Calculated properties

PET-MAD-S 1.6 (machine-learned potential) run on WRbN₂F in #123 finished: VRH shear modulus G = 114.3 GPa, modulus of elasticity (Hill average) = 273.8 GPa, single-crystal elastic constant C11 = 467.5 GPa, single-crystal elastic constant C12 = 84.09 GPa, single-crystal elastic constant C13 = 38.42 GPa, single-crystal elastic constant C33 = 213.2 GPa
PBEsol run on AlLiAs₂O₇ in #5 finished: atomic volume = 10.9 Å^3/atom
PBEsol run on Nb₇MoN₈ in #10 finished: D(E) averaged from about 0.4 eV below to about 0.4 eV above E_F = 0.490 states/eV per atom
PBEsol run on CdPd₂Li in #225 (remark: without LO-TO splitting) finished: highest phonon wavenumber at q = 0 (without LO–TO splitting) = 347 1/cm
PBE run on Cd5Hg2SeTe6 in Imm2, +3% biaxial strain in the (001) plane finished: atomic volume = 36.0 Å^3/atom
GW (G0W0@PBE) run on AlGa₂ScS₆ in #146 finished: computed minimum direct band gap = 2.220 eV
PET-OMat-S (machine-learned potential) run on Al₂CuCo in #225 finished: polycrystalline longitudinal sound velocity = 6.194 km s⁻¹, shear sound speed (polycrystalline) = 3.221 km s⁻¹, θ_D from the mean sound velocity = 463.6 K
MACE-MPA-0 (machine-learned potential) run on NaBiO2 in C2/c, -1.5% uniaxial strain along [001] finished: E(ε) − E(0) = 1.246 meV per atom, uniaxial stress (tension positive) = -1.684 GPa
MS2 run on ZrS in #129, +2% biaxial strain parallel to (100) finished: computed band-gap energy = 0.00 eV; vs experiment: unstrained ZrS (NaCl type, Fm-3m): band gap = 0 eV (a metal, no gap)
PBE run on VO2, sheet (remark: without LO-TO splitting) finished: highest phonon wavenumber at q = 0 (without LO–TO splitting) = 719 1/cm
PBEsol run on rock-salt RbF in Fm-3m finished: computed minimum direct band gap = 5.768 eV; vs experiment: band gap = 10.3 eV (NaCl structure)
r2SCAN run on Zr4AgCu in C2/m, +1.5% biaxial strain in the (010) plane finished: maximum first-shell bond length around copper = 3.313 Å, ε_zz (z normal to the (010) plane) = -1.323 %
PBEsol run on AlFeBi₂O₆ in #123 finished: ρ = 9.225 g/cm³, average nearest-neighbor distance = 2.036 Å, cell length a = 3.760 Å, c = 7.597 Å, average distance from the Fe site to its 6 nearest neighbors = 1.892 Å
HSE06 run on ordered SnSe₁.₅S₀.₅, 2D sheet finished: electron affinity = 5.28 eV
GLLB-SC run on Sn₃ZrS₈ in #166, under uniaxial strain of -3% in the [0001] direction finished: hole conductivity effective mass (directional harmonic mean) = 0.606 m_e
PBEsol run on CuPt-ordered In₀.₅Ga₀.₅Sb, at 1 GPa finished: volumetric change = -2.047 %